Calculated properties

Calculations on an interstitial H atom close to the interface of amorphous HfO₂ with single-layer WS₂ (a-HfO₂ side, 4.3 Å from interface 1, nearest neighbors 1 Hf and 1 O (q = +1), 2 Hf (q = -1)) with HSE06+D3(BJ) (remark: one site in one model; one charge is only metastable; its depth differs with its charge; this method missed its lab check; includes rebonding) yield a mass-weighted atomic displacement on charge capture or emission, ΔQ (+1/-1) of 9.3 amu^½ Å. Calculations on C on Si's site next to F on O's site in α-quartz SiO2 (space group P3221) (net spin 0 μB at charge +1 and 1 μB at charge 0, in a metastable form at charge 0) with DD-r2SCAN yield a mass-weighted structural difference ΔQ = (Σ m_i ΔR_i²)^½ between charge states +1 and 0 of 2.69 amu^½ Å and a max. atomic displacement, +1/0 of 0.19 Å. With hybrid DFT (HSE06), we obtain for Mn on Ga's site next to a vacancy of N in wurtzite GaN (space group P63mc) (net spin 4 μB at charge +3 and 3 μB at charge +2) a mass-weighted structural difference ΔQ = (Σ m_i ΔR_i²)^½ between charge states +3 and +2 of 3.79 amu^½ Å and a max. atomic displacement, +3/+2 of 0.25 Å. With DD-r2SCAN, we obtain for Mg on the Zr site (Mg_Zr) in m-zirconia (overall spin moment 1 μB when the defect charge is +1, 0 μB when it is 0) (remark: the same atoms are lower as another defect) a mass-weighted structural difference ΔQ = (Σ m_i ΔR_i²)^½ between charge states +1 and 0 of 2.44 amu^½ Å and a max. atomic displacement, +1/0 of 0.20 Å. With DFT (r2SCAN), we obtain for a missing Al atom (v_Al) in rhombohedral lanthanum aluminate (space group No. 167) (overall spin moment 1 μB when the defect charge is -2, 0 μB when it is -3) (remark: one charge is never the lowest (negative U)) a mass-weighted structural difference ΔQ = (Σ m_i ΔR_i²)^½ between charge states -2 and -3 of 1.13 amu^½ Å and a max. atomic displacement, -2/-3 of 0.04 Å. Calculations on interstitial F next to interstitial O in diamond cubic Si (space group Fd-3m) (net spin 0 μB at charge +1 and 1 μB at charge 0) with DD-r2SCAN (remark: one charge is never the lowest (negative U)) yield a mass-weighted structural difference ΔQ = (Σ m_i ΔR_i²)^½ between charge states +1 and 0 of 2.92 amu^½ Å and a max. atomic displacement, +1/0 of 0.44 Å. With DD-r2SCAN, we obtain for Sn on the As site (Sn_As) in zinc-blende gallium arsenide (overall spin moment 1 μB when the defect charge is 0, 0 μB when it is -1) a mass-weighted structural difference ΔQ = (Σ m_i ΔR_i²)^½ between charge states 0 and -1 of 1.65 amu^½ Å and a max. atomic displacement, 0/-1 of 0.08 Å. Calculations on a vacancy of S in zinc-blende ZnS (space group F-43m) (net spin 0 μB at charge 0 and 1 μB at charge -1) with DD-r2SCAN yield a mass-weighted structural difference ΔQ = (Σ m_i ΔR_i²)^½ between charge states 0 and -1 of 5.97 amu^½ Å and a max. atomic displacement, 0/-1 of 0.32 Å. With hybrid DFT (HSE06), we obtain for Ga vacancy point defect near the junction of InP(001) and In₀.₅Ga₀.₅As lattice-coherent with it in the plane (5.2 Å from the interface 1 plane, in In₀.₅Ga₀.₅As, coordinated to 4 As) (remark: one site in one model; one charge is only metastable; the defect moves or rebonds away from this site; not converged with the cell's size; this method missed its lab check; includes rebonding) a mass-weighted atomic displacement on charge capture or emission, ΔQ (+3/+1) of 33.3 amu^½ Å. Calculations on the Ga-vacancy pair (Ga_Hf–v_O) in ordered Hf₀.₅Zr₀.₅O₂ (space group No. 7) (at an O site coordinated by 2 Hf and 1 Zr (mean distance 2.11 Å), magnetic moment 1 μB in charge state -2 and 0 μB in charge state -3) with hybrid DFT (HSE06) (remark: it has rearranged away from the named sites) yield a mass-weighted structural difference ΔQ = (Σ m_i ΔR_i²)^½ between charge states -2 and -3 of 3.41 amu^½ Å and a max. atomic displacement, -2/-3 of 0.31 Å. Calculations on a near-interface H interstitial at coherently strained In₀.₅Ga₀.₅P on GaAs(001) (7.1 Å deep in GaAs (interface 1), coordination 1 As + 1 Ga in charge state +1, 1 Ga in charge state -1) with hybrid DFT (HSE06) (remark: one site in one model; a metastable level; this method missed its lab check; includes rebonding) yield a mass-weighted atomic displacement on charge capture or emission, ΔQ (0/-1) of 9.9 amu^½ Å. With DD-r2SCAN, we obtain for the B self-interstitial (Bᵢ) in cubic boron nitride (net spin moment: 0 μB for charge +1, 1 μB for charge 0, metastable defect configuration for charge 0) a mass-weighted structural difference ΔQ = (Σ m_i ΔR_i²)^½ between charge states +1 and 0 of 0.89 amu^½ Å and a max. atomic displacement, +1/0 of 0.20 Å. Calculations on C on the S site (C_S) in 2H-tungsten disulfide (space group No. 194) (overall spin moment 1 μB when the defect charge is -1, 0 μB when it is -2) with HISS (remark: an unsure charge correction) yield a mass-weighted structural difference ΔQ = (Σ m_i ΔR_i²)^½ between charge states -1 and -2 of 1.60 amu^½ Å and a max. atomic displacement, -1/-2 of 0.06 Å. With hybrid DFT (HSE06), we obtain for the Y-vacancy pair (Y_Al–v_O) in sapphire (alumina) (net spin moment: 0 μB for charge +2, 1 μB for charge +1, metastable defect configuration for charge +1) a mass-weighted structural difference ΔQ = (Σ m_i ΔR_i²)^½ between charge states +2 and +1 of 1.65 amu^½ Å and a max. atomic displacement, +2/+1 of 0.20 Å. Calculations on Ag on the Ge site (Ag_Ge) in rutile germanium dioxide (space group No. 136) (overall spin moment 2 μB when the defect charge is -1, 1 μB when it is -2) with DFT (r2SCAN) yield a mass-weighted structural difference ΔQ = (Σ m_i ΔR_i²)^½ between charge states -1 and -2 of 1.14 amu^½ Å and a max. atomic displacement, -1/-2 of 0.10 Å. Calculations on N on the O site (N_O) in bixbyite yttrium oxide (net spin moment: 1 μB for charge +4, 2 μB for charge +3, metastable defect configuration for charge +3) with hybrid DFT (HSE06) (remark: it has rearranged away from the named sites; one charge is never the lowest (negative U)) yield a mass-weighted structural difference ΔQ = (Σ m_i ΔR_i²)^½ between charge states +4 and +3 of 2.78 amu^½ Å and a max. atomic displacement, +4/+3 of 0.16 Å. With hybrid DFT (HSE06), we obtain for O interstitial close to the Si(001)/Al₂O₃ interface (0.6 Å into the Si from interface 2, the lower (001) face of Si against Al2O3, bonded to 2 Si at charge 0, bonded to 2 Al at charge -2) (remark: one site in one model; one charge is only metastable; not converged with the cell's size; its depth differs with its charge; this method missed its lab check; includes rebonding) a mass-weighted atomic displacement on charge capture or emission, ΔQ (0/-1) of 9.8 amu^½ Å. Calculations on Ti on Sn's site in rutile SnO2 (space group P42/mnm) (net spin 1 μB at charge +1 and 0 μB at charge 0) with hybrid DFT (HSE06) yield a mass-weighted structural difference ΔQ = (Σ m_i ΔR_i²)^½ between charge states +1 and 0 of 3.03 amu^½ Å and a max. atomic displacement, +1/0 of 0.22 Å. With DFT (r2SCAN), we obtain for the Ga-vacancy pair (Ga_Al–v_N) in 2H-aluminum nitride (net spin moment: 1 μB for charge 0, 0 μB for charge -1, metastable defect configuration for charge 0) a mass-weighted structural difference ΔQ = (Σ m_i ΔR_i²)^½ between charge states 0 and -1 of 1.53 amu^½ Å and a max. atomic displacement, 0/-1 of 0.12 Å. With DFT (r2SCAN), we obtain for an interstitial W atom (Wᵢ) in monoclinic hafnium oxide (space group No. 14) (overall spin moment 0 μB when the defect charge is 0, 1 μB when it is -1) (remark: the spin is unsure) a mass-weighted structural difference ΔQ = (Σ m_i ΔR_i²)^½ between charge states 0 and -1 of 6.28 amu^½ Å and a max. atomic displacement, 0/-1 of 0.46 Å. With hybrid DFT (HSE06), we obtain for indium substituting for hafnium near the interface of amorphous HfO₂ on amorphous InGaZn₄O₇ (1.1 Å from interface 2 in a-HfO₂, coordinated by 6 O) (remark: one site in one model; involves a charge at which the stack's own anions bond to each other; not converged with the cell's size; this method missed its lab check; includes rebonding) a mass-weighted atomic displacement on charge capture or emission, ΔQ (+1/-1) of 21.7 amu^½ Å. With hybrid DFT (HSE06), we obtain for interstitial H near the interface of nitrided SiO2 on 4H-SiC(11-20) (2.1 Å into the amorphous SiO2 from interface 1, bonded to 1 N at charge +1, bonded to 1 Si at charge -1) (remark: one site in one model; one charge is only metastable; its rebonding leaves an atom further out short of a bond; its depth differs with its charge; this method missed its lab check; includes rebonding) a mass-weighted atomic displacement on charge capture or emission, ΔQ (+1/0) of 8.7 amu^½ Å. Calculations on Al on Si's site next to a vacancy of Si in 4H-SiC (space group P63mc) (on the hexagonal site of Si and the quasi-cubic site of Si, net spin 3 μB at charge -2 and 2 μB at charge -3) with DFT (r2SCAN) (remark: the spin is unsure; the pair isn't bound at some charges) yield a mass-weighted structural difference ΔQ = (Σ m_i ΔR_i²)^½ between charge states -2 and -3 of 0.72 amu^½ Å and a max. atomic displacement, -2/-3 of 0.06 Å. Calculations on Sb on Ga's site in zinc-blende GaSb (space group F-43m) (net spin 0 μB at charge +2 and 1 μB at charge +1) with DD-r2SCAN yield a mass-weighted structural difference ΔQ = (Σ m_i ΔR_i²)^½ between charge states +2 and +1 of 2.01 amu^½ Å and a max. atomic displacement, +2/+1 of 0.07 Å.